Relaxed structures from a DFT study of SiMe3(NHSiMe3) adsorbed on bare β-Si3N4(0001)

They can include metastable forms and reference structures, such as a clean host or a free molecule. Learned potentials proposed many of the starting structures, and made any amorphous part.

A slab (C6H37N61Si47), relaxed in r2SCAN+rVV10 with the first 60 atoms held:
151
Lattice="13.1581 0 0 -6.5791 11.3953 0 0 0 31" pbc="T T F"
H 10.907 0.976 5
H 6.859 1.361 5
H 1.971 1.461 5
H 4.328 4.775 5
H 0.28 5.159 5
H 8.55 5.26 5
H -2.251 8.573 5
H 6.859 8.957 5
H 1.971 9.058 5
H 4.546 1.866 5.36
H -0.657 2.727 5.36
H 9.268 3.005 5.359
H -2.033 5.664 5.36
H 5.922 6.525 5.36
H 2.689 6.803 5.359
H 4.546 9.463 5.36
H -0.657 10.323 5.36
H -3.89 10.602 5.359
N 8.772 0 6.197
Si 10.487 0.212 6.197
Si 7.731 1.379 6.197
Si 1.52 2.207 6.197
N -0.203 2.392 6.197
N 4.609 2.426 6.197
N 8.752 2.779 6.197
N 2.193 3.798 6.197
Si 3.908 4.011 6.197
Si 1.152 5.177 6.197
Si 8.099 6.006 6.197
N -1.97 6.225 6.197
N 6.376 6.191 6.197
N 2.173 6.577 6.197
N -4.386 7.597 6.197
Si -2.672 7.809 6.197
Si 7.731 8.975 6.197
Si 1.52 9.804 6.197
N -0.203 9.989 6.197
N 4.609 10.023 6.197
N -4.406 10.375 6.197
N 4.386 0 7.649
N 10.985 1.02 7.649
N 1.97 1.372 7.649
N 6.782 1.406 7.649
Si 5.059 1.591 7.649
Si -1.152 2.42 7.649
Si 9.251 3.586 7.649
N -2.193 3.799 7.649
N 4.406 4.818 7.649
N 0.203 5.205 7.649
N 8.549 5.171 7.649
Si -1.52 5.389 7.649
Si 5.427 6.218 7.649
Si 2.672 7.384 7.649
N 4.386 7.597 7.649
N -2.173 8.617 7.649
N 1.97 8.969 7.649
N 6.782 9.003 7.649
Si 5.059 9.188 7.649
Si -1.152 10.017 7.649
Si -3.908 11.183 7.649
Si 10.506 0.186 9.072
Si 7.755 1.39 9.058
Si 1.497 2.222 9.071
N -0.231 2.352 9.113
N 4.652 2.421 9.11
N 8.736 2.815 9.108
Si 3.918 3.992 9.097
Si 1.149 5.22 9.122
Si 8.068 6.003 9.076
N -1.954 6.213 9.096
N 6.354 6.185 9.098
N 2.159 6.619 9.118
N 8.767 7.598 9.135
Si -2.663 7.785 9.065
Si 7.743 9.01 9.072
Si 1.492 9.794 9.076
N -0.231 9.952 9.114
N 4.652 10.017 9.111
N -4.424 10.427 9.119
N 2.204 11.385 9.116
N 2.181 3.812 9.16
N 6.821 1.276 10.51
N 2.071 1.475 10.539
N 4.362 4.843 10.538
N -2.273 8.657 10.524
N 2.013 9.016 10.548
N 6.799 8.954 10.536
N 4.389 0.006 10.598
N 10.909 1.017 10.556
Si 5.092 1.585 10.624
Si -1.157 2.397 10.636
Si 9.242 3.593 10.631
N 10.957 3.78 10.6
N 0.203 5.182 10.575
N 8.556 5.215 10.562
Si -1.533 5.373 10.602
Si 5.398 6.243 10.588
N 4.366 7.612 10.583
Si 5.065 9.18 10.629
Si -1.174 10.014 10.63
Si -3.901 11.23 10.634
Si 2.655 7.367 10.658
Si 7.936 1.416 11.765
Si 1.393 2.402 11.78
Si 7.902 6.176 11.802
Si -2.778 7.629 11.759
Si -5.242 9.116 11.79
Si 1.317 9.914 11.795
Si 3.858 11.349 11.788
Si 4.153 3.902 11.938
N -0.19 2.363 12.012
N 4.821 2.433 12.026
N 8.765 2.762 12.019
N -2.121 6.195 11.952
N 6.311 6.244 11.998
N -4.413 10.461 12.047
Si 1.043 5.388 12.085
N 2.157 6.6 12.06
N -0.264 9.953 12.05
N 4.648 9.98 12.057
N 8.719 7.652 12.266
N 2.18 11.358 12.263
N 2.289 3.761 12.453
H 7.635 4.12 13.238
H -1.058 4.692 13.167
H 3.936 5.748 13.226
N 4.335 4.823 13.506
C -0.104 5.056 13.527
H 8.128 5.722 13.957
C 7.545 4.793 14.097
H -0.291 5.964 14.102
H 5.342 7.627 14.112
Si 2.84 3.993 14.171
H 0.267 4.279 14.192
H 3.749 1.724 14.312
Si 5.784 5.234 14.576
H 2.072 1.813 14.863
C 3.047 2.314 14.906
H 8.063 4.279 14.913
H 1.936 6.192 14.858
C 5.535 7.027 15.004
C 2.184 5.257 15.36
H 6.431 7.422 15.49
H 4.702 7.164 15.698
H 3.359 2.334 15.949
H 5.732 3.118 15.889
H 1.327 4.92 15.937
C 5.567 4.175 16.112
H 3.003 5.458 16.056
H 4.619 4.268 16.641
H 6.353 4.477 16.811

A slab (C6H37N61Si47), relaxed in r2SCAN+rVV10 with the first 60 atoms held:
151
Lattice="13.1581 0 0 -6.5791 11.3953 0 0 0 31" pbc="T T F"
H 10.907 0.976 5
H 6.859 1.361 5
H 1.971 1.461 5
H 4.328 4.775 5
H 0.28 5.159 5
H 8.55 5.26 5
H -2.251 8.573 5
H 6.859 8.957 5
H 1.971 9.058 5
H 4.546 1.866 5.36
H -0.657 2.727 5.36
H 9.268 3.005 5.359
H -2.033 5.664 5.36
H 5.922 6.525 5.36
H 2.689 6.803 5.359
H 4.546 9.463 5.36
H -0.657 10.323 5.36
H -3.89 10.602 5.359
N 8.772 0 6.197
Si 10.487 0.212 6.197
Si 7.731 1.379 6.197
Si 1.52 2.207 6.197
N -0.203 2.392 6.197
N 4.609 2.426 6.197
N 8.752 2.779 6.197
N 2.193 3.798 6.197
Si 3.908 4.011 6.197
Si 1.152 5.177 6.197
Si 8.099 6.006 6.197
N -1.97 6.225 6.197
N 6.376 6.191 6.197
N 2.173 6.577 6.197
N -4.386 7.597 6.197
Si -2.672 7.809 6.197
Si 7.731 8.975 6.197
Si 1.52 9.804 6.197
N -0.203 9.989 6.197
N 4.609 10.023 6.197
N -4.406 10.375 6.197
N 4.386 0 7.649
N 10.985 1.02 7.649
N 1.97 1.372 7.649
N 6.782 1.406 7.649
Si 5.059 1.591 7.649
Si -1.152 2.42 7.649
Si 9.251 3.586 7.649
N -2.193 3.799 7.649
N 4.406 4.818 7.649
N 0.203 5.205 7.649
N 8.549 5.171 7.649
Si -1.52 5.389 7.649
Si 5.427 6.218 7.649
Si 2.672 7.384 7.649
N 4.386 7.597 7.649
N -2.173 8.617 7.649
N 1.97 8.969 7.649
N 6.782 9.003 7.649
Si 5.059 9.188 7.649
Si -1.152 10.017 7.649
Si -3.908 11.183 7.649
N 8.766 0 9.114
Si 10.496 0.187 9.068
Si 7.744 1.407 9.072
Si 1.491 2.195 9.12
N -0.233 2.354 9.115
N 4.654 2.413 9.118
N 8.734 2.823 9.115
N 2.196 3.79 9.109
Si 3.916 3.981 9.061
Si 1.167 5.192 9.08
Si 8.066 6.005 9.071
N -1.935 6.214 9.111
N 6.348 6.164 9.113
N 2.156 6.616 9.112
N -4.386 7.596 9.124
Si -2.657 7.781 9.068
Si 7.746 9 9.066
Si 1.489 9.803 9.071
N -0.234 9.95 9.115
N 4.65 10.015 9.112
N -4.415 10.409 9.107
N 10.88 1.04 10.531
N 4.34 4.827 10.521
N 0.224 5.127 10.543
N 8.595 5.234 10.545
N -2.255 8.621 10.546
N 6.806 8.913 10.534
N 2.029 9.041 10.541
N 6.816 1.33 10.551
N 2.011 1.421 10.598
Si 5.079 1.58 10.643
Si -1.155 2.401 10.64
Si 9.256 3.609 10.636
N 10.966 3.794 10.597
Si -1.498 5.371 10.622
Si 5.401 6.206 10.631
Si 2.658 7.397 10.642
N 4.378 7.595 10.598
Si 5.071 9.172 10.63
Si -1.168 9.997 10.635
Si -3.909 11.214 10.614
N -2.187 11.389 10.607
Si 3.837 3.768 11.736
Si 7.963 1.468 11.789
Si 1.339 5.254 11.826
Si 7.903 6.147 11.789
Si -2.715 7.559 11.779
Si -5.208 9.042 11.766
Si 1.338 9.952 11.787
Si 3.876 11.379 11.777
Si 1.368 2.186 12.029
N -0.259 2.27 12.032
N 4.637 2.405 12.049
N -1.955 6.176 12.038
N 6.325 6.186 12.044
N 2.131 6.639 12.037
N -0.243 9.969 12.044
N 4.652 10.003 12.037
N -4.408 10.404 12.004
N 8.763 2.83 12.051
N 2.193 3.798 12.151
N 8.777 0 12.261
N 8.768 7.589 12.263
H -0.22 4.361 13.031
H -2.384 11.298 13.346
H 6.542 10.668 13.618
N 1.849 1.779 13.814
H 2.82 2.123 13.822
C 0.247 4.607 13.999
H 1.02 5.387 14.007
H -2.724 9.871 14.3
C -2.763 10.964 14.309
H 7.516 9.381 14.364
C -5.987 10.417 14.473
H 11.789 2.081 14.557
H -0.59 5.033 14.564
Si 2.082 0.13 14.679
Si 0.845 3.016 14.829
H -2.086 11.311 15.094
C -0.694 2.163 15.412
H 6.545 10.431 15.369
H 2.918 4.043 15.677
H -0.554 1.175 15.843
C 2.003 3.663 16.141
H -1.176 2.793 16.165
C 2.163 0.421 16.538
H 1.516 4.52 16.615
H 3.04 0.992 16.844
H 2.281 2.962 16.921
H -4.28 10.804 16.94
H 1.28 0.837 17.021

A slab (C6H37N61Si47), relaxed in r2SCAN+rVV10 with the first 60 atoms held:
151
Lattice="13.1581 0 0 -6.5791 11.3953 0 0 0 31" pbc="T T F"
H 10.907 0.976 5
H 6.859 1.361 5
H 1.971 1.461 5
H 4.328 4.775 5
H 0.28 5.159 5
H 8.55 5.26 5
H -2.251 8.573 5
H 6.859 8.957 5
H 1.971 9.058 5
H 4.546 1.866 5.36
H -0.657 2.727 5.36
H 9.268 3.005 5.359
H -2.033 5.664 5.36
H 5.922 6.525 5.36
H 2.689 6.803 5.359
H 4.546 9.463 5.36
H -0.657 10.323 5.36
H -3.89 10.602 5.359
N 8.772 0 6.197
Si 10.487 0.212 6.197
Si 7.731 1.379 6.197
Si 1.52 2.207 6.197
N -0.203 2.392 6.197
N 4.609 2.426 6.197
N 8.752 2.779 6.197
N 2.193 3.798 6.197
Si 3.908 4.011 6.197
Si 1.152 5.177 6.197
Si 8.099 6.006 6.197
N -1.97 6.225 6.197
N 6.376 6.191 6.197
N 2.173 6.577 6.197
N -4.386 7.597 6.197
Si -2.672 7.809 6.197
Si 7.731 8.975 6.197
Si 1.52 9.804 6.197
N -0.203 9.989 6.197
N 4.609 10.023 6.197
N -4.406 10.375 6.197
N 4.386 0 7.649
N 10.985 1.02 7.649
N 1.97 1.372 7.649
N 6.782 1.406 7.649
Si 5.059 1.591 7.649
Si -1.152 2.42 7.649
Si 9.251 3.586 7.649
N -2.193 3.799 7.649
N 4.406 4.818 7.649
N 0.203 5.205 7.649
N 8.549 5.171 7.649
Si -1.52 5.389 7.649
Si 5.427 6.218 7.649
Si 2.672 7.384 7.649
N 4.386 7.597 7.649
N -2.173 8.617 7.649
N 1.97 8.969 7.649
N 6.782 9.003 7.649
Si 5.059 9.188 7.649
Si -1.152 10.017 7.649
Si -3.908 11.183 7.649
Si 10.494 0.184 9.063
Si 7.748 1.393 9.068
Si 1.491 2.203 9.073
N -0.232 2.363 9.115
N 4.65 2.42 9.111
N 8.742 2.813 9.11
N 2.199 3.799 9.125
Si 3.928 3.982 9.07
Si 1.171 5.197 9.063
Si 8.07 6.013 9.062
N -1.929 6.218 9.112
N 6.344 6.154 9.118
N 2.166 6.61 9.112
N 8.76 7.598 9.117
Si -2.667 7.791 9.068
Si 7.732 9.011 9.109
Si 1.483 9.787 9.11
N -0.232 9.961 9.11
N 4.644 10.011 9.113
N -4.426 10.417 9.111
N 2.195 11.383 9.126
N 10.896 1.041 10.528
N 6.804 1.336 10.525
N 2.026 1.43 10.535
N 0.237 5.113 10.532
N 8.599 5.232 10.527
N -2.26 8.644 10.52
N 4.378 0.003 10.571
Si 5.079 1.564 10.624
Si -1.177 2.411 10.633
Si 9.245 3.606 10.632
N -2.195 3.804 10.604
N 4.338 4.817 10.557
Si -1.499 5.386 10.635
Si 5.414 6.204 10.632
Si 2.669 7.406 10.619
N 4.387 7.593 10.623
N 6.804 8.949 10.585
N 1.985 9.007 10.59
Si 5.077 9.185 10.627
Si -1.166 10.018 10.635
Si -3.908 11.18 10.642
Si 10.372 0.005 11.753
Si 7.934 1.468 11.773
Si 1.327 2.302 11.793
Si 3.872 3.735 11.778
Si 1.383 5.198 11.762
Si 7.96 6.183 11.761
Si -2.694 7.591 11.762
N -0.253 2.368 12.045
N 4.661 2.373 12.05
N 8.733 2.834 12.035
N -1.89 6.226 12.037
N 6.365 6.199 12.044
N 2.231 6.538 12.021
Si 7.831 9.105 11.981
Si 1.33 9.831 11.978
N -0.281 9.948 12.037
N 4.56 10.013 12.018
N -4.434 10.454 12.045
N 8.726 0.021 12.239
N -4.349 7.602 12.222
N 2.195 3.75 12.265
H 6.499 7.914 13.055
H 1.565 8.028 13.143
H 2.979 9.263 13.324
H 6.085 9.7 13.539
C 6.726 8.83 13.672
C 1.988 8.907 13.665
H 4.341 6.788 13.827
H 7.695 8.961 14.16
H 1.335 9.586 14.211
H 1.925 5.501 14.658
H 6.859 5.624 14.652
N 4.322 7.359 14.674
H 0.576 6.543 15.13
Si 2.718 7.799 15.093
Si 5.9 7.837 15.14
C 1.627 6.313 15.322
C 6.986 6.364 15.445
H 8.044 6.632 15.498
H 1.711 5.947 16.348
H 6.711 5.889 16.39
H 5.444 9.957 16.371
H 3.116 9.852 16.462
C 2.639 8.882 16.603
C 5.938 9.008 16.581
H 1.586 9.063 16.835
H 6.984 9.226 16.813
H 3.087 8.4 17.474
H 5.488 8.574 17.474

A slab (C6H37N61Si47), relaxed in r2SCAN+rVV10 with the first 60 atoms held:
151
Lattice="13.1581 0 0 -6.5791 11.3953 0 0 0 31" pbc="T T F"
H 10.907 0.976 5
H 6.859 1.361 5
H 1.971 1.461 5
H 4.328 4.775 5
H 0.28 5.159 5
H 8.55 5.26 5
H -2.251 8.573 5
H 6.859 8.957 5
H 1.971 9.058 5
H 4.546 1.866 5.36
H -0.657 2.727 5.36
H 9.268 3.005 5.359
H -2.033 5.664 5.36
H 5.922 6.525 5.36
H 2.689 6.803 5.359
H 4.546 9.463 5.36
H -0.657 10.323 5.36
H -3.89 10.602 5.359
N 8.772 0 6.197
Si 10.487 0.212 6.197
Si 7.731 1.379 6.197
Si 1.52 2.207 6.197
N -0.203 2.392 6.197
N 4.609 2.426 6.197
N 8.752 2.779 6.197
N 2.193 3.798 6.197
Si 3.908 4.011 6.197
Si 1.152 5.177 6.197
Si 8.099 6.006 6.197
N -1.97 6.225 6.197
N 6.376 6.191 6.197
N 2.173 6.577 6.197
N -4.386 7.597 6.197
Si -2.672 7.809 6.197
Si 7.731 8.975 6.197
Si 1.52 9.804 6.197
N -0.203 9.989 6.197
N 4.609 10.023 6.197
N -4.406 10.375 6.197
N 4.386 0 7.649
N 10.985 1.02 7.649
N 1.97 1.372 7.649
N 6.782 1.406 7.649
Si 5.059 1.591 7.649
Si -1.152 2.42 7.649
Si 9.251 3.586 7.649
N -2.193 3.799 7.649
N 4.406 4.818 7.649
N 0.203 5.205 7.649
N 8.549 5.171 7.649
Si -1.52 5.389 7.649
Si 5.427 6.218 7.649
Si 2.672 7.384 7.649
N 4.386 7.597 7.649
N -2.173 8.617 7.649
N 1.97 8.969 7.649
N 6.782 9.003 7.649
Si 5.059 9.188 7.649
Si -1.152 10.017 7.649
Si -3.908 11.183 7.649
N 8.764 0 9.109
Si 10.488 0.189 9.067
Si 7.724 1.395 9.115
Si 1.485 2.212 9.07
N -0.242 2.37 9.122
N 4.641 2.42 9.106
N 8.733 2.81 9.134
N 2.189 3.803 9.125
Si 3.924 3.993 9.074
Si 1.166 5.207 9.071
Si 8.068 5.996 9.105
N -1.935 6.207 9.112
N 6.349 6.152 9.116
N 2.164 6.613 9.112
N 8.773 7.59 9.102
Si -2.669 7.778 9.052
Si 7.751 8.995 9.063
Si 1.499 9.806 9.063
N -0.223 9.964 9.101
N 4.649 10.021 9.11
N -4.419 10.419 9.113
N 10.874 1.045 10.543
N 2.009 1.445 10.54
N 4.317 4.854 10.538
N 0.216 5.132 10.541
N -2.25 8.644 10.497
N 6.814 8.935 10.522
N 2.058 9.025 10.513
N 6.798 1.351 10.577
Si 5.068 1.583 10.621
Si -1.181 2.394 10.645
Si 9.212 3.613 10.62
N 8.609 5.234 10.568
Si -1.517 5.376 10.623
Si 2.699 7.403 10.625
N 4.41 7.592 10.606
Si 5.09 9.177 10.63
Si -1.157 10.001 10.611
Si -3.91 11.216 10.637
N -2.19 11.39 10.602
N 10.936 3.788 10.673
Si 5.456 6.208 10.666
Si -2.724 7.633 11.743
Si 1.327 2.363 11.789
Si 3.837 3.808 11.771
Si 1.36 5.284 11.784
Si -5.202 9.089 11.752
Si 1.363 9.928 11.759
Si 3.847 11.337 11.751
N 4.549 2.4 12.004
Si 8.008 6.042 11.997
N 6.383 6.096 12.049
N -1.943 6.241 12.017
N 2.178 6.635 12.034
N -0.221 9.845 11.994
N 4.687 10.004 12.036
N -4.42 10.458 12.047
Si 7.646 1.38 12.091
N -0.254 2.373 12.053
N 8.564 2.861 12.083
N -4.383 7.654 12.17
N 2.202 11.368 12.192
N 2.163 3.82 12.261
H -3.165 5.489 12.947
N 9.017 5.341 13.394
H 6.234 0.061 13.463
C 6.665 1.05 13.626
Si 8.674 3.595 13.669
H 5.856 1.733 13.835
H 6.231 3.753 13.934
H 11.003 2.893 13.978
H -2.807 8.525 14.206
H 6.696 7.044 14.316
H 7.347 0.971 14.477
H 9.869 1.668 14.535
C 10.074 2.744 14.542
H -1.714 7.155 14.525
C 7.075 3.762 14.625
C -2.647 7.635 14.823
Si 9.064 6.45 14.894
H 7.593 8.419 14.971
H 7.048 4.731 15.125
C 7.435 7.341 15.066
H 6.919 2.995 15.379
H 10.235 3.035 15.578
H -2.506 8.006 15.844
H 7.004 7.159 16.053
H -2.698 5.072 16.424
C 9.433 5.44 16.424
H 8.763 4.607 16.626
H 9.346 6.139 17.262
